{"compound": "CH3C(CH2)N(ads) → CH3C(CH)N(ads) + H(ads) on the Mo(321) surface", "method": "optB88-vdW//rev-vdW-DF2", "remark": "not checked against measurements", "reaction energy with each species adsorbed separately [eV]": -0.61}
{"compound": "β-Si3N4(0001) with F and NH coverages of 6.0 and 6.0 nm⁻², respectively", "system": "ligand transfer F* + HCl → Cl* + HF, which hands Cl to a top Si atom (originally bonded to 3 N and 1 F), 1.50 nm² cell", "method": "transition-state theory on HSE06-D3(BJ)//r2SCAN+rVV10", "remark": "r2SCAN+rVV10 missed its lab check on barriers", "log10 of the rate per vacant site in s⁻¹ for barrier crossing from the gas phase, 1 Torr and 150 °C": -20.7, "log10 of the rate per vacant site in s⁻¹ for barrier crossing from the gas phase, 1 Torr and 250 °C": -16.3, "log10 of the rate per vacant site in s⁻¹ for barrier crossing from the gas phase, 1 Torr and 350 °C": -13.2, "base-10 logarithm of the forward rate constant in s⁻¹ at 150 °C, with the adsorbed state as the initial state": -14.3, "base-10 logarithm of the forward rate constant in s⁻¹ at 250 °C, with the adsorbed state as the initial state": -9.4, "base-10 logarithm of the forward rate constant in s⁻¹ at 350 °C, with the adsorbed state as the initial state": -6.1}
{"compound": "gaseous Mo(CO)2(PH3)", "system": "name: dicarbonyl(phosphine)molybdenum", "method": "CCSD(T)//ωB97X-D3(BJ)", "remark": "not checked against measurements; a ground state's spin is unsure", "adiabatic ionization potential [eV]": 7.19}
{"compound": "hydroxyl-terminated hexagonal La2O3(0001) with a surface OH density of 10.0 nm⁻²", "system": "Si atom (in C3H9Si; bonded to 3 C, and to O of the surface) of the adsorbed product of the step O-H* + SiMe3(NMe2) → O-SiMe3* + HNMe2, coverage 0.83 per nm²", "method": "r2SCAN on r2SCAN+rVV10 geometries", "remark": "one of several forms of this termination; the surface is metastable, as it has a lower form; the product may have lower forms", "ground-state partial charge on Si from Bader analysis [e]": 2.91}
{"compound": "amorphous HfO2", "system": "reaction Hf-O + CH3OH → Hf-OCH3 + H-O of one molecule with one Hf-O bond, at one 2.25 Å bond picked for a low product, with the attacked Hf bonded to 6 O, and the leaving O to 3 Hf at angles of 106° and 140° to the bond, in the product", "method": "r2SCAN+rVV10", "remark": "a learned potential made the glass; other bonds change too; the molecule splits at another bond first; the attacked bond doesn't fully break", "r(Hf_attacked–O_leaving) [Å]": 2.49, "distance from the molecule-derived O to the attacked Hf site [Å]": 2.31, "distance d(O–H) between the molecule's O and the H being transferred [Å]": 2.89, "d(O_leaving–H_transferred) [Å]": 0.98}
{"compound": "hexagonal TaN", "space_group": "P-6m2", "system": "V_N–C complex, C next to 6 Ta", "method": "PBEsol on rescaled r2SCAN geometries", "remark": "not checked against measurements", "E_b of interstitial C to the vacancy (no ZPE, E_b > 0 for attraction) [eV]": 9.12, "energy released when the vacancy captures an interstitial C atom (positive if exothermic, with r²SCAN zero-point correction) [eV]": 9.14}
{"compound": "amorphous In-Zn oxide (In:Zn = 1:5)", "system": "Zn atom (bonded to 4 O; 3.40 Å from the defect) at an O vacancy holding one H (charge -1; as H on metal; the missing O was bonded to 1 In and 3 Zn; nearest metals Zn at 1.8 Å, Zn at 2.2 Å, In at 2.3 Å, Zn at 2.5 Å and Zn at 3.1 Å)", "method": "r2SCAN", "remark": "not checked against measurements; a learned potential made the glass; it may ionize in a larger cell; metals trap two of the electrons, and in HSE06 such forms are almost never as stable as charge +1; without the cell's charged background, about 0.2 eV higher per unit of positive charge; with the core hole its sign may differ", "Zn 1s binding energy shift without final-state effects, relative to the Zn average in the defect-free film [eV]": -0.45, "initial-state ΔBE(Zn 1s) vs. the same atom without the defect [eV]": -0.18}
{"compound": "CH3CH(CH3)OH(ads) → CH3CH(CH3)O(ads) + H(ads) on the Ni(111) surface", "method": "harmonic transition-state theory on rev-vdW-DF2", "remark": "this method missed its lab check on barriers", "log10 of the rate constant of the forward reaction in s⁻¹ at 200 °C": 5.9, "log10 of the rate constant of the forward reaction in s⁻¹ at 300 °C": 7.2, "log10 of the rate constant of the forward reaction in s⁻¹ at 400 °C": 8.1, "log10(k_rev/s⁻¹) at 300 °C, per site at unit coverages": 1.2, "log10 of the reactive sticking probability at 300 °C": -3.5}
{"compound": "F-terminated bixbyite In2O3(111) (3.4 F nm⁻²)", "system": "reaction InBr2* + F* + HBr(g) → InBr3* + HF(g) at a top In atom (originally bonded to 3 O and 3 F), 1.78 nm² cell", "method": "HSE06-D3(BJ)//r2SCAN+rVV10", "remark": "not checked against measurements; a state may be metastable", "reaction energy of the ligand's uptake [eV]": -0.68}
{"compound": "wurtzite Zn0.67Mg0.33O with Zr on 4.17% of the cation sites and compensating vacancies on 4.17% of the cation sites", "system": "stress-free, one quasi-random Zn28Mg16Zr2O48 cell", "method": "r2SCAN", "remark": "the same calculation in HSE06 missed its lab check", "theoretical energy band gap (counting any defect levels) [eV]": 2.12}
{"compound": "gas-phase dissociative ionization e⁻ + GeCl2(py) → GeCl2⁺ + pyridine + 2 e⁻", "system": "py: pyridine", "method": "B2GP-PLYP-D3(BJ)//ωB97X-D3(BJ)", "remark": "not checked against measurements", "thermochemical onset at 0 K [eV]": 11.14}
{"compound": "CoAl(110) slab with one Pt atom substituted at the Al site 2.1 Å below its Al/Co-terminated surface", "method": "RPBE on rescaled rev-vdW-DF2 geometries", "remark": "the same calculation in rev-vdW-DF2 missed its lab check on pure metals", "substitution energy E_sub (Pt on the Al site, elemental solid reference states) [eV]": 1.53}
{"compound": "the gas-phase reaction MoCl4(thf)2 + SiH4 → MoHCl3(thf)2 + SiH3Cl", "system": "thf: tetrahydrofuran", "method": "transition-state theory on ωB97M-V//PBE0-D3(BJ)", "remark": "not checked against measurements; oxidative addition wasn't searched", "log10 of the rate per molecule in s⁻¹ at a co-reactant partial pressure of 100 Pa and 200 °C": -5.8, "log10 of the rate per molecule in s⁻¹ at a co-reactant partial pressure of 100 Pa and 300 °C": -4.4, "log10 of the rate per molecule in s⁻¹ at a co-reactant partial pressure of 100 Pa and 400 °C": -3.3}
{"compound": "unimolecular decomposition SiH(NCO)⁻ → H + Si(NCO)⁻ in vacuum", "method": "ωB97M-V//ωB97X-D3(BJ)", "remark": "not checked against measurements", "dissociation energy at 0 K [eV]": 3.08}
{"compound": "Q³ α-cristobalite SiO2(101) surface (4.9 SiOH nm⁻²)", "system": "band of the Si-O stretch of OH bonded to Si (mixed with the bend of OH bonded to Si; motion of the slab's own bonds; 5 modes per cell) at the reacting site before the step O-H* + HfBr4 → O-HfBr3* + HBr, 1.6 nm² cell", "method": "PBEsol", "remark": "not checked against measurements; rough, from few k-points", "IR intensity per cell summed over both in-plane directions [km/mol]": 720}
{"compound": "Si(100)-(2×1), with one H on each dimer atom, carrying the product of Si-H* + RuCpEt(CO)2 → Si-RuEt(CO)2* + CpH", "system": "H2 adsorbed, 1.18 nm² cell, gas at 10 Pa", "method": "transition-state theory on HSE06-D3(BJ)//r2SCAN+rVV10", "remark": "not checked against measurements; includes a rearrangement of the surface", "log10(θ) at adsorption-desorption equilibrium for the intact molecule, 250 °C, reactions ignored": -3.7}
{"compound": "isolated Ba⁰–Ba⁰ atom pair", "system": "lowest electronic state found", "method": "scalar-relativistic r2SCAN", "energy gap between the two lowest electronic configurations found at 0.35 Å [eV]": 0.03, "energy gap between the two lowest electronic configurations found at 0.4 Å [eV]": 0.15, "energy gap between the two lowest electronic configurations found at 0.45 Å [eV]": 0.18, "energy gap between the two lowest electronic configurations found at 0.7 Å [eV]": 0.61, "energy gap between the two lowest electronic configurations found at 0.8 Å [eV]": 0.36, "energy gap between the two lowest electronic configurations found at 0.9 Å [eV]": 0.44}
{"compound": "hexagonal Ru", "space_group": "P6_3/mmc", "system": "F interstitial at the (0001) I1 stacking fault", "method": "RPBE on r2SCAN geometries", "remark": "not checked against measurements", "segregation energy at the lowest-energy site in the fault (negative = bound) [eV]": -1.282}
{"compound": "the reaction CH2C* → CHC* + H* on Rh(111) precovered with 6.0 CO per nm²", "system": "1.01 nm² cell", "method": "RPBE//rev-vdW-DF2", "barrier height from the adsorbed reactant to the transition state [eV]": 1.43, "E_a,rev (from separately adsorbed products) [eV]": 0.83, "difference in gas-referenced transition-state energy between the covered and clean surfaces (covered − clean) [eV]": 0.21}
{"compound": "amorphous In-Ga oxide (In:Ga = 1:1)", "system": "In atom (bonded to 4 O; to 5 O without the defect; 1.98 Å from the defect) at an O vacancy (charge 0; the missing O was bonded to 3 In; nearest metals In at 1.8 Å, In at 2.0 Å, In at 2.0 Å, Ga at 3.2 Å and In at 3.6 Å)", "method": "r2SCAN", "remark": "such values missed their lab check, which had only other elements; a learned potential made the glass", "nuclear quadrupole interaction constant C_Q(¹¹⁵In) [MHz]": 219, "electric field gradient asymmetry parameter": 0.76}
{"compound": "clean m-ZrO2(-111)", "system": "surface O atom (bonded to 3 Zr; 0.4 Å below the surface's top heavy atom; one of 6 alike)", "method": "r2SCAN+rVV10", "O-Zr bond length (min) [Å]": 2.08, "maximum O–Zr bond length [Å]": 2.27}
{"compound": "gas-phase dissociative electron attachment e⁻ + As(NMe2)2 → As(NMe2) + NMe2⁻", "method": "PBE0-D3(BJ)//ωB97X-D3(BJ)", "remark": "not checked against measurements; a ground state's spin is unsure", "thermochemical onset at 0 K [eV]": 1.87}
{"compound": "amorphous multicomponent oxide with In, Ga and Zn cations in a mole ratio of 1:1:4", "system": "O atom (bonded to 1 Ga and 3 Zn; 3.74 Å from the defect) at interstitial H (charge +1; as a hydroxyl; nearest metals Zn at 2.3 Å, Zn at 2.5 Å, Zn at 2.5 Å, In at 2.6 Å and Ga at 2.7 Å)", "method": "HSE06 on r2SCAN geometries", "remark": "such values missed their lab check; a learned potential made the glass", "¹⁷O C_Q [MHz]": 2.27}
{"compound": "Ga substituting for one Ru atom in the top layer of the Al/Ru-terminated RuAl(110) surface", "method": "r2SCAN+rVV10 on rescaled rev-vdW-DF2 geometries", "remark": "the same calculation in rev-vdW-DF2 missed its lab check on pure metals; the slab may have a lower magnetic state", "substitutional impurity formation energy (μ_Ga set by gaseous GaH3 minus 3/2 H2, μ_Ru by bulk solid Ru) [eV]": -2.57, "energy change on moving the impurity to this site from an equivalent site 4.2 Å below the surface [eV]": -1.47}
{"compound": "H/Ge(100)-(2×1) with H-Ge-Ge-H dimers", "system": "etch step (*Ge)2(*GeH)GeH + HCl(g) → (*Ge)2GeHCl + *GeH2 (HCl breaking the Ge-Ge dimer bond), 1.28 nm² cell", "method": "transition-state theory on HSE06-D3(BJ)//r2SCAN+rVV10", "remark": "r2SCAN+rVV10 missed its lab check on barriers; a lower path may exist", "base-10 logarithm of the reaction rate in s⁻¹ per unoccupied site, starting from the gaseous reactant at 1 Torr and 25 °C": -18.1, "base-10 logarithm of the reaction rate in s⁻¹ per unoccupied site, starting from the gaseous reactant at 1 Torr and 250 °C": -8.9, "base-10 logarithm of the reaction rate in s⁻¹ per unoccupied site, starting from the gaseous reactant at 1 Torr and 600 °C": -3.9, "log10 of the forward rate constant (s⁻¹) at 25 °C, starting from the adsorbed reactant": -12.3, "log10 of the forward rate constant (s⁻¹) at 250 °C, starting from the adsorbed reactant": -2.0}
{"compound": "gas-phase negative ion formation via e⁻ + GeH2F → GeHF⁻ + H", "method": "r2SCAN-D4//ωB97X-D3(BJ)", "remark": "not checked against measurements", "thermochemical onset at 0 K [eV]": 0.88}
{"compound": "gas-phase ligand exchange Sc(MeCp)3 + AlH3 → ScH(MeCp)2 + AlH2(MeCp)", "method": "collision-limit rate theory on PBE0-D3(BJ)//ωB97X-D3(BJ)", "remark": "not checked against measurements; no saddle was found, and the real rate may be far lower; the pair may be trapped as a complex", "upper bound on log10(k_∞/cm³ molecule⁻¹ s⁻¹) at 100 °C": -9.5, "upper bound on log10(k_∞/cm³ molecule⁻¹ s⁻¹) at 200 °C": -9.4, "upper bound on log10(k_∞/cm³ molecule⁻¹ s⁻¹) at 300 °C": -9.3, "upper bound on log10(k_∞/cm³ molecule⁻¹ s⁻¹) at 400 °C": -9.3}
{"compound": "a-SiO2 with OH:Si = 1:6 (Si36O75H6 cell)", "system": "reaction Si-O + H2O → Si-OH + H-O of one molecule with one Si-O bond, at one 1.64 Å bond picked for a low transition state, with the attacked Si bonded to 4 O, and the leaving O to 2 Si at an angle of 120° to the bond", "method": "transition-state theory on r2SCAN+rVV10", "remark": "not checked against measurements; the glass is a bond-switching model; no tunnelling or back reaction", "log₁₀ A (pre-exponential factor A in s⁻¹, with zero-point correction, 25 °C)": 13.4, "log10 of the rate constant in s⁻¹ from the pre-reaction complex at 400 °C": 5.7, "decadic logarithm of the rate in s⁻¹, normalised per bond, with the dissolved molecules in equilibrium with 1 bar of gas at 400 °C": 2.7, "log₁₀ A (pre-exponential factor A in s⁻¹, with zero-point correction, 400 °C)": 12.4, "log10 of the rate constant in s⁻¹ from the pre-reaction complex at 900 °C": 8.2, "decadic logarithm of the rate in s⁻¹, normalised per bond, with the dissolved molecules in equilibrium with 1 bar of gas at 900 °C": 3.8}
{"compound": "4H-SiC", "system": "vacancy–vacancy defect pair (v(C)–v(C)), on the quasi-cubic site of C and the quasi-cubic site of C, net spin 1 μB at charge +1 and 0 μB at charge 0", "method": "HISS + one-dimensional multiphonon theory with HSE06 coupling", "remark": "from an extrapolated curve; other routes probably dominate; such values missed their lab check badly, and real capture can be far faster", "direct non-radiative multiphonon capture cross-section for electrons at 300 K, defect initially in charge state +1 [cm²]": 9.5e-20, "direct multiphonon hole capture cross-section at 300 K, charge state 0 [cm²]": 5.4e-23}
{"compound": "Langmuir–Hinshelwood step Al(CH3CH(CH2)CH3)2* + TiBr4* → Al(CH3CH(CH2)CH3)2Br* + TiBr3* on the Al-terminated Al3Ti(110) slab", "method": "harmonic transition-state theory on RPBE//rev-vdW-DF2", "remark": "the program warned about an electronic state; close to its periodic image, so may depend on the cell's size; further bonds break past the saddle", "log10 of the forward reaction rate per site in s⁻¹ at unit coverages and 200 °C": 2.7, "log10 of the forward reaction rate per site in s⁻¹ at unit coverages and 300 °C": 4.3, "log10 of the forward reaction rate per site in s⁻¹ at unit coverages and 400 °C": 5.4, "log10(k_rev/s⁻¹) at 300 °C, per site at unit coverages": 6.9}
{"compound": "α-Al2O3", "space_group": "R-3c", "system": "nitrogen at an interstitial site (N(i)), charge +2, spin 1/2, about C1 symmetry, nucleus: O with 4 Al at 1.87 to 2.00 Å, 2.32 Å from the atom with the most spin", "method": "r2SCAN on HSE06 geometries", "remark": "a lower, rearranged state exists; in a test radical the isotropic part was over 25% off the all-electron value", "isotropic ¹⁷O hyperfine constant A_iso [MHz]": -15.8, "electron–nuclear dipolar coupling constant T for ¹⁷O (A∥ = A_iso + 2T) [MHz]": -10.2}
{"compound": "intermediate in the aqueous cleavage of the Si-O bond of Si(CH3)(OH)2-OSiH3 (a cluster model of a low-k organosilicate) by H3PO4", "system": "3 further explicit waters, etchant at 1 mol/L, associative path; at this point: adduct", "method": "ωB97M-V/SMD//B3LYP-D4", "WBI of the Si–O bond to the leaving group": 0.58, "IAO charge on the central Si atom [e]": 1.78, "IAO partial charge of the leaving oxygen atom [e]": -1.04}